First-principles data

compound, system, theory, remark, result
Si vacancy near the SiO₂/Si(001) interface (model 3), "depth 4.9 Å in Si (interface 1), site coordinated by 4 Si", HSE, one site in one model; this method missed its lab check, "isotropic hyperfine coupling constant A_iso of the 29Si nucleus with the most spin density, charge state +1 -264.9 MHz"
an O vacancy with added Cl near the interface of SiO2 on Si0.75Ge0.25(001) strained to Si, 0.3 Å into the Si0.75Ge0.25 from interface 1, HSE, one site in one model; this method missed its lab check, "isotropic hyperfine coupling constant A_iso of the 29Si nucleus with the most spin density, charge state 0 -420.8 MHz"